monoclinic WP$_{2}$, P$_{W}^{0}$, 36-atom cell, P-rich by r²SCAN+SOC (remark: doubtful: it includes the strain energy of another functional's geometry) → formation energy 2.19 eV